DFT results

* hexagonal MoAl$_5$ in P6$_3$22, (10$\bar{1}$0) slab, 4.2 Å slab: DFT-LDA density of states within about 0.2 eV of the Fermi level 0.734 states/eV per atom